Np2UNa3S6 [C2/m] by r2SCAN -> volume 24.1 Å³ per atom
IrBaTeO6 [P312] by r2SCAN -> magnetisation 0.083 T
HfBa2Te4 [P2_1/m] by r²SCAN+rVV10 -> elastic constant (C11) 41.7 GPa, elastic constant (C12) 12.9 GPa, elastic constant (C13) 23.0 GPa, elastic constant (C22) 37.7 GPa, elastic constant (C23) 14.0 GPa, elastic constant (C33) 52.8 GPa
YRbCl4 [C2/c] by r²SCAN+rVV10 -> electron mass (along b) 4.0 m_e, electron mass (at 17° from c) 5.1 m_e, electron mass (at 17° from the normal to the bc plane) 17 m_e
K2ZnSnSe4 [I-42m] by r²SCAN+rVV10 -> electrons per atom (filled shells, K 3p) 6.0, band centre from the valence band top (filled shells, K 3p) -13.33 eV, electrons per atom (filled shells, Zn 3d) 10, band centre from the valence band top (filled shells, Zn 3d) -5.95 eV, electrons per atom (filled shells, Sn 5s) 1.3, band centre from the valence band top (filled shells, Sn 5s) -7.57 eV
YPb2SbO6 [C2/c] by r2SCAN -> gap slope with pressure -15.4 meV/GPa, theoretical gap slope with log volume 1.75 eV, theoretical least direct gap slope with log volume 1.76 eV, hydrostatic bulk modulus 114 GPa
La2SiO4(CN2) [P-1] by r2SCAN -> electron effective mass 9.50 electron masses
B2 TlTm by r2SCAN -> shear modulus 18.8 GPa, Young's modulus 51.2 GPa, Poisson ratio 0.36, density 12 g/cm³, hydrostatic bulk modulus 63.1 GPa, universal anisotropy index 3.0
AlLiNa2F6 [P2_1/c] by r2SCAN -> electron density of states mass 0.59 m_e, effective density of conduction states at 300 K 1.1e+19 per cm³, distance to the next conduction band 2.82 eV, hole mass 15 m_e, hole density of states mass 24 m_e, effective density of valence states at 300 K 3e+21 per cm³
Zn6Cu6Hf [Immm] by r2SCAN -> absorption of a small sphere in water (400 to 700 nm) 22 μm²/μm³, absorption of a small sphere in water (700 to 1350 nm) 2.8 μm²/μm³
Nb2YO6 [C2/m] by r2SCAN -> elastic constant (C11) 214 GPa, elastic constant (C12) 102 GPa, elastic constant (C13) 98.6 GPa, elastic constant (C22) 282 GPa, elastic constant (C23) 81.7 GPa, elastic constant (C33) 174 GPa
PtHgO2 [R-3m] by r2SCAN -> mean Bader charge (Hg) 0.15 e, mean Bader charge (Pt) 1.52 e, mean Bader charge (O) -0.83 e
Ga4Rh2Ba3 [C2/m] by r2SCAN -> absorption of a small sphere in water (400 to 700 nm) 22 μm²/μm³, absorption of a small sphere in water (700 to 1350 nm) 7.2 μm²/μm³
Sn4MnNb [P6_222] by r2SCAN -> site moments (Nb) -0.07 μB, site moments (Mn) 3.72 μB
NbOI3 [C2] by GW (G0W0 from r²SCAN) -> theoretical least direct gap 2.02 eV, quasiparticle weight at valence top 0.74, quasiparticle weight at conduction bottom 0.71, theoretical band gap with spin-orbit coupling 1.90 eV, theoretical least direct gap with spin-orbit coupling 1.95 eV
Zn4AuCa2Ge3 [P-4m2] by r2SCAN -> mean Bader charge (Ca) 1.42 e, mean Bader charge (Au) -0.96 e, mean Bader charge (Zn) 0.11 e, mean Bader charge (Ge) -0.78 e
VLa7O7Se5 [Cmcm] by r2SCAN -> elastic constant (C11) 166 GPa, elastic constant (C12) 49.4 GPa, elastic constant (C13) 37.4 GPa, elastic constant (C22) 107 GPa, elastic constant (C23) 49.4 GPa, elastic constant (C33) 153 GPa
GaNi2Ca2 [C2/c] by r2SCAN -> plasma frequency 2.48 eV, rms Fermi velocity 3.30 ×10⁵ m/s, resistivity times mean free path 31.5 ×10⁻¹⁶ Ω m², lowest plasma frequency 1.76 eV, highest plasma frequency 3.34 eV, resistivity times mean free path along best axis 19.8 ×10⁻¹⁶ Ω m²
Ti8C4N3 [C2/m] by r2SCAN -> elastic constant (C44) 180 GPa, elastic constant (C55) 186 GPa, elastic constant (C66) 187 GPa, elastic constant (C15) -0.5 GPa, elastic constant (C25) 0.6 GPa, elastic constant (C35) -0.7 GPa
RuMgKCl6 [P312] by r²SCAN+rVV10 -> field gradient Vzz (K) -1.33 ×10²¹ V/m², field gradient's asymmetry (K) 0.02, quadrupole coupling size (K) 1.94 MHz, highest NQR line (K) 0.968 MHz, field gradient Vzz (Mg) 0.23 ×10²¹ V/m², field gradient's asymmetry (Mg) 0.55
SnAlGaTa5 [Fmmm] by r2SCAN -> unscreened plasma energy of free electrons 2.86 eV, least unscreened plasma energy over polarisations 2.43 eV, lowest plasmon 19.91 eV, sunlight absorbed by an opaque piece 45 %, daylight through a 10 nm film 21 %, width of hyperbolic range 0.00 eV
CaLa3S4 [Cmmm] by r2SCAN -> mean Bader basin volume (Ca) 13.6 Å³, mean Bader basin volume (La) 22.7 Å³, mean Bader basin volume (S) 29.5 Å³
Fr2Ag2TiSe4 [C222] by r²SCAN+rVV10 -> nearest neighbours (Ti–Se) 2.42 Å, nearest neighbours (Ag–Se) 2.64 Å, nearest neighbours (Fr–Se) 3.66 Å
PmCeNa2S4 [P2/m] by r2SCAN -> net moment without the 4f moments of Pm 1 μB per formula unit, magnetisation without the 4f moments of Pm 0.060 T